Calculated properties

* AsPSnZn (I2_12_12_1, no. 24), (211)-oriented surface: r2SCAN+rVV10 specific surface energy 0.89 J/m^2
* PSr (P-62m, no. 189), (11-20)-oriented surface: DFT (r2SCAN) specific surface energy 0.74 J/m^2
* CsGdS4 (P4/nbm, no. 125): DFT (r2SCAN) net spin moment 0.00 μ_B/atom
* ordered ZnTe0.25Se0.75 (I-42m, no. 121), (102)-oriented surface: DFT (r2SCAN) ionization potential 5.79 eV
* LiMo2O4 (Imma, no. 74): r2SCAN+U energy gain ΔE of the lowest spin order identified, collinear or noncollinear, vs. the candidate's own order 0.0 meV per magnetic atom, energy gain of noncollinear order at fixed geometry 1.9 meV per magnetic atom, energy gain of noncollinear order over the lowest collinear state 0.0 meV per magnetic atom, noncoplanar energy gain ΔE vs. the lowest collinear or coplanar spin arrangement 0.0 meV per magnetic atom, stabilisation of the most favourable collinear or non-collinear magnetic structure with respect to FM 103.8 meV per magnetic atom, magnetization allowing for noncollinear spins 0.00 T
* D022-Al3Mg (I4/mmm, no. 139): DFT (r2SCAN) net spin moment 0.00 μ_B/atom
* CoFe15 (Pm-3m, no. 221): DFT (r2SCAN) net spin moment 2.57 μ_B/atom
* bunsenite (nickel monoxide), u: 6.0, double counting: following, bands: r2scan, kelvin: 600: r2SCAN+DMFT at 600 K with U = 6 eV minimum of the magnetic-ion character at the VBM and at the CBM (DMFT, 0 if gapless or if the gap is set by a wide band) 57 %
* Ba3Mn2RuO9 (C2/m), double counting: following, bands: pbesol, kelvin: 600: PBEsol+DMFT at 600 K minimum of the magnetic-ion character at the VBM and at the CBM (DMFT, 0 if gapless or if the gap is set by a wide band) 0.00 %
* K2Cu(C2O4)2·4H2O (P2_1/c, no. 14): hybrid DFT (HSE06) calculated electronic band gap 4.25 eV
* K2NiF4-type dibarium stannate: DFT (r2SCAN) formation energy from the elements -2.61 eV per atom
* Fe5Si (P-3m1, no. 164): DFT (r2SCAN) compression modulus 177 GPa
* Co8Fe4Ga3Ge (R-3m, no. 166): DFT (r2SCAN) net spin moment 1.33 μ_B/atom
* Gd12Co6Pb (Im-3): DFT (r2SCAN) maximum atomic magnetic moment μ_max 7.17 Bohr magnetons, spontaneous magnetization 2.08 T, absolute spin polarisation at the Fermi level 9 %
* double perovskite Ba2CoO6Re: r2SCAN+U mean atomic volume 13.3 Å^3/atom
* Al3Mn (P4_2/mnm, no. 136), double counting: fixed, bands: r2scan, kelvin: 600: r2SCAN+DMFT at 600 K with a fixed double counting, paramagnetic gap in the paramagnetic DMFT spectral function 0.0 eV, maximum single-axis long-lived local moment of the paramagnetic phase from DMFT 0.80 Bohr magnetons, largest instantaneous local magnetic moment along one axis from DMFT 1.96 Bohr magnetons [observed: Al3Mn (phase not stated): band gap = 0 eV (metallic, no gap)]
* trirutile Cr2O6W: r2SCAN+U+rVV10 calculated density 6.86 g/cc, E_compound − E_competing phases -28 meV per atom [observed: density = 6680 kg/m³]
* Fe3Ni (P4/mmm, no. 123): DFT (r2SCAN) maximum atomic magnetic moment μ_max 3.02 Bohr magnetons, spontaneous magnetization 2.33 T, absolute spin polarisation at the Fermi level 51 %, energy advantage of parallel spin alignment over the best alternative arrangement 150 meV per magnetic atom
* wurtzite cuprous iodide (P6_3mc, no. 186): derived from the RPA on a second structure type (on r2SCAN's orbitals) abs(ΔE_RPA) relative to the B1 phase 222 meV per atom
* As2Mn2Ra (I4/mmm, no. 139): DFT (r2SCAN) maximum atomic magnetic moment μ_max 3.97 Bohr magnetons, spontaneous magnetization 0.00 T, energy advantage of parallel spin alignment over the best alternative arrangement -432 meV per magnetic atom
* ordered Mg3.75Hg0.25In (P4/mmm, no. 123), (115)-oriented surface: DFT (r2SCAN) work function φ 3.85 eV
* Bi3LaS6 (P2_1/m, no. 11), (101)-oriented surface: r2SCAN+rVV10 specific surface energy 0.39 J/m^2
* PSbSnZn (Cc, no. 9): hybrid DFT (HSE06) calculated E_g (direct) 0.93 eV, calculated electronic band gap E_g with SOC included 0.85 eV
* ordered PbSe0.5S0.5 (R-3m, no. 166): r2SCAN+rVV10 net spin moment 0.00 μ_B/atom